Computed values

When the band of the Si-O stretch of OH bonded to Si (mixed with the bend of OH bonded to Si; motion of the slab's own bonds; 5 modes per cell) at the reacting site before the step O-SiMe3* + SiCl4 → O-SiCl3* + SiMe3Cl (earlier: SiMe3(NMe2) binds at O-H and loses NMe2 as HNMe2) on α-cristobalite SiO₂(101) slab bearing 4.9 single silanols (≡Si-OH) per square nanometer of surface (cell area 1.6 nm²) is calculated with rev-vdW-DF2 (remark: such values missed their lab check in r2SCAN+rVV10), the intensity-weighted ⟨ν̃_harm⟩ is 895 cm^-1. We ran RPBE on As on a lattice site neighboring P on a lattice site in diamond-cubic germanium in Fd3̄m (at the measured lattice, charge 0, C3v symmetry, local vibrational mode: the only one, 2-fold degenerate) and found that its harmonic frequency calculated in the 64-atom host supercell with one k-point is 386 cm^-1. When the band of the wag of NH2 bonded to Hf (mixed with the torsion of NH2 bonded to Hf; the lower in wavenumber of 2 such; one mode per cell) at the reacting site after the step N-Hf(NH2)(NMe2)2* + NH3 → N-Hf(NH2)2(NMe2)* + HNMe2 (earlier: Hf(NMe2)4 binds at N-H and loses NMe2 as HNMe2, then NH3 replaces the grafted group's NMe2 with NH2, releasing HNMe2) on β-Si₃N₄(0001) with 6.0 NH₂/nm² and 6.0 NH/nm² (cell area 1.5 nm²) is calculated with rev-vdW-DF2 (remark: such values missed their lab check in r2SCAN+rVV10; the product may have lower forms; less sure, as it couples to atoms that were held), the harmonic frequency is 373 cm^-1. When the band of the skeletal bend at N bonded to two C and two Ir (mixed with the rock of CH3 bonded to N; the highest in wavenumber of 3 such; one mode per cell) at the reacting site before the step NMe2* + H* → HNMe2 (earlier: HNMe2 dissociates at a bond to H) on clean Ir(111) surface (cell area 1.0 nm²) is calculated with PBEsol (remark: such values missed their lab check in r2SCAN+rVV10), the harmonic frequency is 510 cm^-1. We ran RPBE on a substitutional C impurity at the B site neighboring a B monovacancy in hexagonal boron nitride (at the measured lattice, charge -2, C1 symmetry, local vibrational mode: the only one, mainly a stretch of N-C) and found that its harmonic vibrational frequency is 1614 cm^-1. We ran PBEsol at r2SCAN's lattice on B on Si's site next to interstitial Cr in diamond cubic Si in Fd-3m (charge +1, Cs but nearly C3v symmetry, local vibrational mode: the highest of 2) and found that its harmonic frequency calculated in the 64-atom host supercell with one k-point is 641 cm^-1. We ran RPBE at r2SCAN's lattice on Al on Si's site next to B on Si's site in 3C-SiC in F-43m (3C polytype, charge -1, Cs symmetry, local vibrational mode: the 2nd highest of 2, mainly a stretch of C-B, in a phonon gap) (remark: its lab check passed, but had no case like this) and found that its harmonic vibrational frequency is 689 cm^-1. We ran PBEsol on the band of the bend of CH bonded to two C (mixed with the C-C stretch of CH bonded to two C; the 2nd highest in wavenumber of 9 such; one mode per cell) at the reacting site after the step O-H* + SiPh(OMe)3 → O-SiPh(OMe)2* + MeOH on hydroxyl-terminated α-Al₂O₃(0001) (15.3 μ-OH/nm²) (cell area 1.4 nm²) (remark: such values missed their lab check in r2SCAN+rVV10; the product may have lower forms) and found that its harmonic frequency is 1413 cm^-1. We ran r2SCAN+rVV10 on the band of the wag of H bonded to Ru and Si (the higher in wavenumber of 2 such; one mode per cell) at the reacting site before the step Cl* + SiH3* → SiH3Cl (earlier: SiH3Cl dissociates at its bond to Cl) on clean Ru(0001) surface (cell area 1.0 nm²) (remark: such values missed their lab check in r2SCAN+rVV10) and found that its harmonic frequency is 456 cm^-1 and its harmonic band position after H → D exchange is 327 cm^-1. When a substitutional Si impurity at the Hf site neighboring a substitutional Si impurity at the Hf site in monoclinic hafnium oxide (charge +1, C1 symmetry, local vibrational mode: the highest of 2, mainly a stretch of O-Si) is calculated with r2SCAN (remark: its lab check passed, but had no case like this), the harmonic vibrational frequency is 947 cm^-1, the harmonic frequency calculated in the 96-atom host supercell with one k-point is 944 cm^-1, the harmonic frequency with ³⁰Si replacing ²⁸Si at both Si sites of the defect is 942 cm^-1 and the harmonic vibrational frequency with ¹⁸O substituted for ¹⁶O at an O site 1.64 Å from the defect Si atom is 908 cm^-1. We ran r2SCAN on a substitutional Mg impurity at the In site neighboring a substitutional Si impurity at the In site in bixbyite indium oxide in Ia3̄ (charge 0, C1 symmetry, local vibrational mode: the 4th highest of 6 found about its light atoms, mainly a stretch of O-Si) (remark: its lab check passed, but had no case like this; the structure may be metastable in r2SCAN; further local modes may be missing) and found that its harmonic vibrational frequency is 705 cm^-1, its harmonic frequency with the defect's ²⁸Si replaced by ³⁰Si is 700 cm^-1 and its harmonic vibrational frequency with ¹⁸O substituted for ¹⁶O at an O site 1.70 Å from the defect Si atom is 691 cm^-1. When the band of the rock of CH3 bonded to three Mo (the lower in wavenumber of 2 such; one mode per cell) at the reacting site after the step Pt(MeCp)Me3 → Pt(MeCp)Me2* + Me* on clean Mo(110) surface (cell area 1.1 nm²) is calculated with r2SCAN+rVV10 (remark: such values missed their lab check in r2SCAN+rVV10; other bonds also changed, which the equation doesn't show; the product may have lower forms), the harmonic frequency is 457 cm^-1 and the harmonic band position after H → D exchange is 336 cm^-1.